[TASK on r2SCAN geometries] Si (Fd-3m) with Al on 0.781% of the Si sites (3.9×10²⁰ cm⁻³), periodic array of neutral dopants, at the undoped r2SCAN lattice, no spin-orbit coupling (remark: the same calculation in HSE06 missed its lab check): optical effective mass of the holes = 0.328 m_e, unscreened plasma energy = 1.28 eV
[r2SCAN+rVV10] slab model of the orthorhombic Pca21 HfO2 (111) surface (free-standing, 5 cation layers), c-axis polarization, per 45 Å² cell: 1 extra F⁻ on the positive side, 1 extra H⁺ on the negative side (remark: not checked against measurements): mean bond length of F bound to 1 cation (at the polarization's positive face) = 1.94 Å, mean Bader charge of F bound to 1 cation (at the polarization's positive face) = -0.72 e, mean bond length of O bound to 2 cations (at the polarization's positive face) = 1.98 Å, mean Bader charge of O bound to 2 cations (at the polarization's positive face) = -1.24 e, mean bond length of O bound to 3 cations (at the polarization's positive face) = 2.15 Å, mean Bader charge of O bound to 3 cations (at the polarization's positive face) = -1.33 e
[DFT-PBEsol] rutile TiO2 with 2 Ti replaced by Al and 1 oxygen vacancy in a supercell of 8 formula units, pseudomorphic (101) film on RuO2, lowest-energy arrangement identified, space group P1, parent rutile axes, single-domain constant-strain response at 0 K (remark: the same calculation in r2SCAN+rVV10 missed its lab check; undoped rutile TiO2 comes out much too soft): permittivity between fields of ±1 MV/cm (normal to the film) = 66.0, polarization induced by 1 MV/cm (normal to the film, in the stiffer sense) = 5.53 μC/cm², energy density stored at 1 MV/cm (normal to the film, in the stiffer sense) = 2.69 J/cm³
[r2SCAN+rVV10//rev-vdW-DF2] the reaction SiHCl3* → SiCl3* + H* on Si-terminated tetragonal WSi2(112) (remark: the same calculation in rev-vdW-DF2 missed its lab check): activation barrier from the adsorbed reactant = 0.52 eV, energy of the transition state relative to the gas-phase reactant = 0.11 eV